Calculated properties

* RbMoO3(IO3) (Pna21), S on O's site, site 4a at 0.22 0.39 0.68: r²SCAN with HSE06 band edges (remark: further charges may be stable) charge-state transition level (+4/0) referenced to the VBM 1.80 eV, charge-state transition level (+4/0) under the CBM 1.95 eV
* RhPd14Ag (Amm2, orthorhombic): r²SCAN + SOC magnetic anisotropy energy density 0.18 MJ/m³, E_MAE 0.27 meV per magnetic atom
* Ba3AsN (C2/m, monoclinic), conduction-band electrons: HSE06 + SOC absolute Seebeck coefficient S(T = 600 K) at doping level N = 1e+18 cm⁻³ -579 μV/K, absolute Seebeck coefficient S(T = 600 K) at doping level N = 1e+19 cm⁻³ -384 μV/K, absolute Seebeck coefficient S(T = 600 K) at doping level N = 1e+20 cm⁻³ -209 μV/K, absolute Seebeck coefficient S(T = 600 K) at doping level N = 1e+21 cm⁻³ -84 μV/K
* Ca3Pd2Au2 (C2/m, monoclinic): r²SCAN Au quadrupolar coupling constant C_Q (absolute value) 317 MHz, highest-frequency Au NQR line 159 MHz
* SrCa2Zn (Immm, orthorhombic): r²SCAN Ca quadrupolar coupling constant C_Q (absolute value) 1.57 MHz, highest-frequency Ca NQR line 0.336 MHz, quadrupole asymmetry parameter for zinc 0.44
* Ir2ZnSn2 (Immm, orthorhombic), Mössbauer signal from 193Ir nuclei: r²SCAN Ir quadrupole splitting -2.38 mm/s, EFG V_zz (Ir) -15.3 ×10²¹ V/m², quadrupole asymmetry parameter for iridium 0.21
* Fe2Ni5Ir2 (C2/m): r²SCAN quadrupole asymmetry parameter for iron 0.46, EFG V_zz (Ir) 6.55 ×10²¹ V/m², quadrupole asymmetry parameter for iridium 0.57, Ir quadrupolar coupling constant C_Q (absolute value) 129 MHz, highest-frequency Ir NQR line 68.1 MHz
* NaTlN (C2/m): r²SCAN visible light transmission (VLT) through a 10 nm film 34 %
* MgTi2O5 (Cmc2_1, orthorhombic): r²SCAN electron polaron mass 8.3 m_0, m_pol (holes) 7.6 m_0
* SrPdPtSn (R3m): r²SCAN EFG V_zz (Pt) 24.3 ×10²¹ V/m², quadrupole asymmetry parameter for platinum 0.00
* bcc Na: revTPSS C33 8.5 GPa
* Ba2NiZn2 (R-3m, rhombohedral): r²SCAN N(E_F) 0.69 per eV per atom, unrenormalized Sommerfeld coefficient γ_0 8.05 mJ/(mol K²)